Rh(CH3NC(CH3)NCH2)(CO)2 adsorbed on Rh(111) precovered with 23.5 B per nm², in-plane cell area 1.57 nm² by rev-vdW-DF2 (remark: the surface itself rearranges; the layer rearranges into a lower form than its reference; an adsorbed state may be short-lived; the search may have missed a lower arrangement of the layer) -> shortest bond from adsorbate Rh to surface B 2.25 Å, shortest bond from adsorbate C to surface B 1.64 Å, shortest bond from adsorbate N to surface B 1.49 Å, longest C-N bond length within the adsorbate 1.47 Å, C-C bond length within the adsorbate 1.51 Å, Rh-N bond length within the adsorbate 2.19 Å